Relaxed structures from a DFT study of the gas-phase abstraction Ta(CH3O)5 + F → Ta(CH3O)4(HCHO) + HF

They can include metastable forms and fragments. Learned potentials proposed many of the starting structures.

The reactants' complex (5 C, 1 F, 15 H, 5 O and 1 Ta atoms, doublet), relaxed in ωB97X-D3(BJ):
27
pbc="F F F"
Ta 0.054 0.407 -0.477
C -1.994 2.67 0.271
H -1.921 2.419 1.343
H -3.02 2.462 -0.075
H -1.787 3.745 0.138
O -1.075 1.912 -0.463
C 3.057 0.998 -0.94
H 3.254 -0.054 -0.673
H 3.414 1.178 -1.968
H 3.621 1.655 -0.255
O 1.685 1.283 -0.855
C 0.723 -0.192 2.567
H 1.447 0.452 3.1
H 1.257 -1.06 2.148
H -0.025 -0.529 3.307
O 0.111 0.582 1.577
C -1.5 -1.897 1.121
H -1.738 -1.841 2.199
H -2.326 -2.448 0.634
H -0.556 -2.439 0.959
O -1.482 -0.617 0.567
C -0.45 -1.536 -2.838
H 0.218 -2.257 -2.335
H -1.468 -1.961 -2.884
H -0.093 -1.379 -3.87
O -0.466 -0.314 -2.151
F 1.061 -1.237 -0.147
